Formula, Symmetry, Case, Theory, Result
Gd3ScS, Pm-3m, -, PBEsol, bulk modulus 56 GPa
Fe1 Mn1 Zn4, "P4/mmm, No. 123", [100] axis strained uniaxially by -0.8%, HISS, volume 14.5 Å³ per atom
Br6 Ge1 Sr1, "Fm3̄m, No. 225", -, PBEsol, shear modulus (Hill average) 5.17 GPa; Young's modulus (Hill average) 14.30 GPa; elastic constant C11 51.56 GPa; elastic constant C12 4.73 GPa; elastic constant C44 0.43 GPa
Cu2 Hg1 Pb1 S4, "I4̄2m, No. 121", -, r2SCAN+SOC, density of states within about 0.2 eV of the Fermi level 0.242 states/eV per atom